Within AM05, Li<sub>4</sub>CuBr<sub>5</sub> (R3m) is found to have a mean electron mass of 0.36 m_e.
Na<sub>2</sub>CdPb (Cmcm) was studied in GGA-PBEsol, where its bulk modulus equals 19 GPa.
lead zirconate (Amm2) was studied in r²SCAN, where its energy of formation equals -2.8 eV/atom.
NbReSe4 (Pm) was studied in r²SCAN, where its hole mass (harmonic mean over directions) equals 1.019 m_e.
Within HSE, Cu2ZnGa2S5 (Cm) is found to have a calculated band gap of 1.7 eV.
Within MGGAC, AcFeO6Cl (P312) is found to have a calculated band gap of 0.0 eV.
Within GGA-PBEsol, HfTiN<sub>2</sub> (Pmmn) is found to have a density of states within about 0.2 eV of the Fermi level of 0.355 states/eV per atom.
Within WC, FeAu (R-3m) (ferromagnetic order) is found to have a net moment of 1.4 μB/atom.
Within r²SCAN, MgHg<sub>2</sub>Zn<sub>2</sub>Te<sub>5</sub> (C222<sub>1</sub>) is found to have a mean electron mass of 0.08 m_e.
HfVS<sub>4</sub> (C2/m) was studied in LDA, where its density of states within about 0.2 eV of the Fermi level equals 0.587 states/eV per atom, its spin polarisation near the Fermi level equals 75.22 % and its largest spin moment on one atom equals 0.872 μB.
MoPb<sub>3</sub>S<sub>6</sub>Se<sub>2</sub> (C2/m) was studied in SCAN+rVV10 (remark: doubtful: it includes the strain energy of another functional's geometry), where its energy of formation equals -0.2 eV/atom.
Within vdW-DF3-opt1, Hf<sub>2</sub>Ge (I4/mcm) is found to have a density of states within about 0.2 eV of the Fermi level of 0.405 states/eV per atom.
Within GGA-PBEsol, Pb<sub>5</sub>CdSe<sub>3</sub>Te<sub>3</sub> (P3m1) (remark: doubtful) is found to have a mean electron mass of 0.16 m_e.
Within HSEsol, Ti2WAl2 (C2/m) (at 10 GPa) is found to have a calculated band gap of 0.0 eV.
titanium monosulfide (P-6m2) (+1.6% biaxial strain parallel to (11-20)) was studied in LDA, where its density of states within about 0.2 eV of the Fermi level equals 0.205 states/eV per atom and its mean Fermi velocity equals 2.007 10⁵ m/s.
Mo4W5 (C2/m) (-3% biaxial strain in the (001) plane, other dimensions held) was studied in GGA-PBEsol, where its density of states within about 0.2 eV of the Fermi level equals 0.513 states/eV per atom, its energy relative to the unstrained cell equals 68.91 meV/atom and its mean in-plane stress, positive in tension equals -25.14 GPa.
Within HSE, chalcopyrite CuInSe2 (I-42d) is found to have a calculated smallest direct gap of 0.773 eV. Experimentally, it has a band gap of 1.01 eV (chalcopyrite, 300 K).
Within DD-r²SCANH, phosphorus (R-3m) (6 GPa) is found to have a calculated band gap of 0.9 eV. In experiments on P (black phosphorus, Cmce) at ambient pressure, the band gap is 0.3 eV (direct).
Within GGA-PBEsol, PtPdCdIn (Pmmm) is found to have an energy of formation of -0.4 eV/atom.
Within M08-HX, Cs<sub>3</sub>RbRhO<sub>4</sub> (Cm) (sheared by +3.6% between the [010] and [100] axes) is found to have a largest spin moment on one atom of 1.929 μB.
Within HSE, Y<sub>2</sub>Cr<sub>2</sub>C<sub>3</sub> (C2/m) (remark: doubtful: it includes the strain energy of another functional's geometry) is found to have an energy of formation of -0.1 eV/atom.
InScGe<sub>2</sub>O<sub>7</sub> (C2) was studied in r²SCAN, where its volume equals 13 Å³/atom.
Ag3GeF7 (R3m) (on the lattice of Ag3TiF7) was studied in GGA-PBEsol, where its calculated smallest direct gap equals 0.617 eV.
Bi2Ge3O9 (P63/m) was studied in HSE06+D3(BJ), where its calculated smallest direct gap equals 4.461 eV.